First-principles data

r²SCAN + harmonic transition-state theory run on oxygen vacancy near the a-SiO2/a-InGaZnO4 interface, 3.1 Å into the amorphous InGaZnO4 from interface 2, total charge +1, reaction: H in the O vacancy → the vacancy + H on a nearby anion (remark: one path at one site in one model; the products have a lower arrangement; only H's modes are counted; no tunnelling; not checked against measurements) finished: reverse H/D kinetic isotope effect at 125 °C = 4.6, reverse H/D kinetic isotope effect at 400 °C = 2.5
r²SCAN on HSE06 geometries run on monoclinic HfO2 (P21/c), Ti on Hf's site, charge -2, spin 1, about C1 symmetry, nucleus: O with 3 Hf at 2.09 to 2.18 Å and 1 Ti at 2.29 Å, 2.29 Å from the atom with the most spin (remark: in a test radical the isotropic part was over 25% off the all-electron value) finished: isotropic part of the ¹⁷O hyperfine tensor = 0.10 MHz, anisotropic ¹⁷O hyperfine coupling constant b (A∥ = a + 2b) = 0.51 MHz
r2SCAN run on BN (F-43m), C on B's site at the coherent twin boundary on (111), a rotation twin, charge +1 (remark: not checked against measurements) finished: dopant segregation energy at the site closest to the fault plane, taken from the side of the polar fault with the lower dopant energy, negative values meaning segregation is favored = 0.075 eV, dopant segregation energy at the most favorable site near the fault, taken from the side of the polar fault with the lower dopant energy, negative values meaning segregation is favored = -0.021 eV
LC-ωPBE-D3(BJ)/SMD//B3LYP-D4 run on the aqueous reaction H3PO4 + Ti(OH)3(OTiF3) → TiF3(OP(O)(OH)2) + Ti(OH)4, undissociated molecules at 1 mol/L in pure water, no explicit solvent (remark: checked against only a few measurements) finished: reaction free energy at 25 °C = 23.7 kJ/mol
RPBE//r²SCAN+rVV10 run on β-ZrF4(100), reaction Zr(acac)3* + F* + Hacac(g) → Zr(acac)4* + HF(g) at a top Zr atom (originally bonded to 6 F), 1.54 nm² cell (remark: not checked against measurements; a state may be metastable; crowded by its periodic images) finished: reaction energy of the ligand's uptake = 1.35 eV
r2SCAN run on Ge (Fd-3m) with Al on 0.781% of the Ge sites (3.4×10²⁰ cm⁻³), periodic array of neutral dopants, at the undoped r2SCAN lattice, no spin-orbit coupling, conduction band edge taken at L (remark: the same calculation in HSE06 missed its lab check; the band edge that is followed isn't the host's outermost in this method) finished: calculated doping-induced band gap change between the host-like band edges = -0.012 eV
ωB97M-V//ωB97X-D3(BJ) run on gaseous MoSF3⁻, anion of: trifluorosulfidomolybdenum finished: multiplicity of the most stable spin state = 3
B2GP-PLYP-D3(BJ)//ωB97X-D3(BJ) run on gas-phase dissociative ionization e⁻ + SiH3(tBu) → SiH3⁺ + tBu + 2 e⁻ (remark: not checked against measurements) finished: thermochemical reaction threshold ΔE(0 K) = 11.31 eV
r2SCAN run on AlCo (Pm-3m), sulfur trapped by the aluminum vacancy, S with 8 Co and 6 Al neighbors (remark: run without spin, though r2SCAN would give the crystal moments; rough, from a coarse k-mesh) finished: relaxation volume = -0.8 Å3
PBEsol ΔSCF on r²SCAN+rVV10 geometries run on clean TiC(100) slab, surface C atom (bonded to 6 Ti; 2.2 Å below the surface's top heavy atom; one of 13 alike) (remark: its lab check passed, but had no case like this) finished: C 1s core-level binding energy (CLBE, Fermi-level reference, aligned to one measured peak) = 282.06 eV, C 1s chemical shift referenced to the substrate's own C 1s line = -0.02 eV
ωB97M-V//PBE0-D3(BJ) run on gas-phase reaction MoO2(tBu-amd)2 → MoO2(tBu-amd) + tBu-amd, tBu-amd: N,N'-di-tert-butylacetamidinato (remark: not checked against measurements) finished: bond strength as the dissociation enthalpy at T = 298 K = 246.2 kJ/mol, reaction free energy at 298 K and 1 bar = 170 kJ/mol, reaction free energy at 500 K and 1 bar = 117 kJ/mol, reaction free energy at 700 K and 1 bar = 65 kJ/mol
r2SCAN run on a-InGaZnO4 at a low density of 4.75 g/cm³, H atom (neighbours Ga at 1.62 Å (which has 3 O), Zn at 1.92 Å (4 O); nearest O at 2.48 and 2.65 Å) at an O vacancy holding two H (charge +2; as one H on metal and a hydroxyl; the missing O was bonded to 2 In, 1 Ga and 1 Zn; nearest metals Zn at 2.0 Å, Ga at 2.1 Å, In at 2.6 Å, In at 2.7 Å and Ga at 3.3 Å) (remark: such values missed their lab check, which had only other elements; a learned potential made the glass) finished: ²H NMR quadrupolar coupling parameter C_Q = 0.071 MHz, EFG asymmetry parameter η = 0.18
r²SCAN with HSE06 band edges run on macedonite (TiPbO3), Fe_Ti center (remark: this method missed its lab check on levels) finished: zero-phonon line for hole capture in charge state -2 = 2.39 eV, Franck-Condon shift d_FC for capture of a hole by a center of charge -2 = 0.36 eV, average phonon energy ⟨ħω⟩ for hole trapping at a defect of charge -2 = 71 meV, lower bound on the Huang–Rhys factor S for hole capture in charge state -2 = 5.1, classical barrier for nonradiative hole capture in charge state -2 = 2.87 eV, photoluminescence linewidth at 300 K for recombination of a valence-band hole with the defect in charge state -2 = 0.40 eV
ωB97M-V//ωB97X-D3(BJ) run on gaseous AlH(NH3), name: amminehydridoaluminium (remark: not checked against measurements) finished: ionization energy without geometry relaxation = 6.85 eV, adiabatic ionisation energy = 6.59 eV
PBEsol on r²SCAN geometries run on ZrN (Fm-3m), vacancy-mediated Ni diffusion, occupying the Zr lattice site, associated with a missing Zr atom (remark: the same calculation in r2SCAN missed its lab check) finished: E_a for diffusion at constant c_v = 2.68 eV
HSE06 on r²SCAN+rVV10 geometries run on V_O at the 180° (100) DW in polar o-phase Hf0.5Zr0.5O2 (Pca2_1), with the tetragonal pattern reversed and the polar layers in register, cations ordered in planes that alternate along c, charge +2, defect at (0.25, 0.25, 0.25) of the non-polar parent's cell, 4-fold O site, one defect per 51 Å² of wall, wall moving with oxygen crossing the cation plane (remark: not checked against measurements; the wall slides freely from some places; a well on the path isn't counted; uncorrected for its images' field, which can attract the wall) finished: overall barrier to wall passage through the defect, lower-barrier direction = 0.530 eV, overall activation energy for the domain wall to cross the defect, harder direction = 0.582 eV
transition-state theory on HSE06-D3(BJ)//r²SCAN+rVV10 run on a-Al2O3 with a surface OH coverage of 7.2 per nm², reaction [C5H7O2]* + Mo(PhEt)2 → [C5H7O2]Mo(PhEt)* + PhEt (Mo(PhEt)2 = bis(ethylbenzene)molybdenum) at a full inhibitor layer of acetylacetone (enol) (bound by Hacac + OH* → C5H7O2* + H2O; 3.6 per nm²), less one molecule per cell,, 1.11 nm² surface unit cell, gas-phase pressure of 10 Pa (remark: not checked against measurements; a lower path may exist; from a constrained structure, not a true saddle; one patch of a glass that a learned potential made; the slab has a lower form; with estimated vibrations) finished: log10 of the back-reaction rate constant in s⁻¹ at 250 °C = -5.0, log10 of the fraction of impinging molecules that react at 250 °C = -31.2
scalar-relativistic r²SCAN run on isolated Ti⁰–Co⁰ atom pair, lab energies for Ti on stationary Co, classical scattering off the repulsive wall of the lowest electronic state found (remark: not checked against measurements) finished: S_n at 181 eV = 255 eV Å², S_n at 544 eV = 481 eV Å², S_n at 1812 eV = 891 eV Å², S_n at 5437 eV = 1370 eV Å²
rev-vdW-DF2//r²SCAN+rVV10 run on AlN(0001), with NH2 on three in four of the top Al atoms and NH3 on the rest, etch step *Al + *NH2 + HF(g) → *Al-F + NH3(g) (HF turning NH2 into NH3), 1.00 nm² cell (remark: not checked against measurements; the polar slab has an unscreened field) finished: ΣE(isolated products) − ΣE(isolated reactants) = -1.60 eV, energy of reaction for the most favourable site examined, with reactants and products at infinite separation = -1.66 eV, energy of reaction from infinitely separated reactants to surface-bound products prior to desorption = -0.32 eV
RPBE run on single molybdenum adatom on the (0001) surface of ruthenium with quarter-monolayer sulfur coverage (remark: not checked against measurements; the added element's arrangement is assumed) finished: hopping diffusion barrier E_hop along the lowest-barrier direction = 0.824 eV
rev-vdW-DF2 run on SiCl3/TiSi(210) (Si termination, lattice parameters b < c < a) (remark: this method missed its lab check) finished: formation energy referenced to gas-phase HCl, SiH4 and H2 = -4.01 eV
rev-vdW-DF2 run on K adatom on freestanding monolayer 1T-PtSe2 (remark: depends on the cell's size; a carrier spreads over the cell; not checked against measurements) finished: binding energy of the free neutral atom to the sheet (positive if bound) = 1.96 eV
r2SCAN run on amorphous 1:1:2 indium-gallium-zinc oxide, Zn atom (bonded to 4 O; 2.47 Å from the defect) at interstitial H (charge +1; as a hydroxyl; nearest metals Zn at 2.2 Å, Zn at 2.5 Å, Zn at 2.5 Å, In at 2.7 Å and Zn at 3.1 Å) (remark: such values missed their lab check; a learned potential made the glass) finished: ⁶⁷Zn quadrupole coupling constant (C_Q) = -12.6 MHz, EFG asymmetry parameter η = 0.86
scalar-relativistic CCSD(T) run on isolated I⁰–W⁰ atom pair, lowest-energy electronic solution found, vs. two non-interacting atoms (remark: not checked against measurements) finished: interatomic potential energy U(r) at r = 0.6 Å = 2296.7 eV, interatomic potential energy U(r) at r = 0.7 Å = 1317.2 eV, interatomic potential energy U(r) at r = 0.8 Å = 781.3 eV, interatomic potential energy U(r) at r = 0.9 Å = 484.6 eV, interatomic potential energy U(r) at r = 1 Å = 311.0 eV, interatomic potential energy U(r) at r = 1.1 Å = 203.1 eV